Calculated properties

crystal  case  functional  remark  harmonic normal-mode frequency [cm-1]
H–Si(100)(2×1) with one Si–H bond per dimer atom  gain peak (mostly the Si-H stretch of SiH bonded to three Si) in the infrared difference spectrum (after less before, reacting groups only, field normal to the surface, 20 cm-1 line width) of the step Si-H* + HfI4 → Si-HfI3* + HI, cell area 1.2 nm²  r²SCAN+rVV10  the product may have lower forms  2182
α-cristobalite SiO2(101) surface with 4.9 single silanol groups per nm²  band of the antisymmetric Mo-Cl stretch of Cl bonded to Mo (the lower in wavenumber of 2 such; one mode per cell) at the reacting site before the step O-MoCl4* + NH3 → O-MoCl3(NH2)* + HCl (earlier: MoCl5 binds at O-H and loses Cl as HCl), cell area 1.6 nm²  r²SCAN+rVV10  such values missed their lab check in r2SCAN+rVV10; less sure, as it couples to atoms that were held  376